monoclinic HfGeSi4N8 in No. 6 by r2SCAN0 (remark: doubtful: it includes the strain energy of another functional's geometry) => energy of mixing from GeSi2N4 and HfSi2N4 in the Pm structure 22.16 meV/atom